| Formula | Symmetry | Method | Remark | Result |
|---|---|---|---|---|
| Sc₂BiAs | R3̄m, no. 166 | optB88-vdW | - | cell volume per atom 23.8 Å^3/atom |
| InSeF | P6₃mc, no. 186 | SevenNet-0 (machine-learned potential) | - | lowest optical phonon frequency at Γ (imaginary shown as negative) 40.14 cm^-1 |
| L11 PtPd | - | LDA | without LO-TO splitting | ω_max(Γ) 227 cm^-1 |
| ZnInAlSe4 | I-4 | PBEsol | - | cell volume per atom 25.2 Å^3/atom |
| MgCd2ZnTe4 | R3m | PBEsol | without LO-TO splitting | ω_max(Γ) 266 cm^-1 |
| LiKSSe4 | I-4 | r2SCAN | - | density 3.050 g/cm3; mean nearest-neighbour distance 2.403 Å; cell length a 7.477 Å; unit-cell parameter c 7.674 Å; mean first-shell distance ⟨R⟩ for the Se site 2.216 Å |
| Al₅N₃P₂ | R3̄m, no. 166 | PBEsol | - | enthalpy of formation -0.67 eV atom⁻¹ |
| MgHfN₂ | I4₁/amd, no. 141 | PBEsol | - | energy difference ΔE with respect to the R3̄m phase -8.74 meV per atom |
| TaAu₂Al | P6₃/mmc, no. 194 | PBEsol | - | bulk modulus K 180 GPa |
| Cu₂SiSe₃ | Cc, no. 9 | AM05 | - | cell volume per atom 21.1 Å^3/atom |
| LaScN₂ | R3m, no. 160 | HSE03 | - | computed electronic band gap 0.41 eV |
| TiIr₃O₈ | R3̄, no. 148 | LDA | - | DOS near EF (about ±0.4 eV) 0.439 states/eV per atom |